Computed values

compound & system & method & ionization energy [eV] \\
\hline
ordered Bi$_2$Te$_{1.5}$Se$_{1.5}$ & freestanding sheet & HSE06@PBE & 5.93 \\